Crystal  Case  Functional  Remark  Result
an O vacancy with added 2 H near the interface of SiO2 on the polar faces of 4H-SiC  5.0 Å into the amorphous SiO2 from interface 1, the Si face, (0001), of 4H-SiC against SiO2  TASK  one site in one model; one charge is only metastable; the passivant doesn't stay bonded at the defect; the same calculation in HSE06 missed its lab check  +4/+3 trap level above the valence band edge of 4H-SiC -0.54 eV; +4/+2 trap level above the valence band edge of 4H-SiC -2.22 eV; +3/+2 trap level above the valence band edge of 4H-SiC -3.90 eV; +2/0 trap level above the valence band edge of 4H-SiC -0.75 eV; +1/0 trap level above the valence band edge of 4H-SiC -3.27 eV
H at an interstitial site near the interface between (0001)-oriented 4H-SiC and its Al2O3 overlayer  Al2O3/4H-SiC(000-1) C-face interface 2, 0.4 Å into the amorphous Al2O3, neighbours 1 C at q = +1 and 1 C at q = -1  HISS  one site in one model; a metastable level in HSE06; the H stays a proton, with its electrons on the stack's own atoms; the same calculation in HSE06 missed its lab check  +1/0 trap level above the valence band edge of 4H-SiC 2.80 eV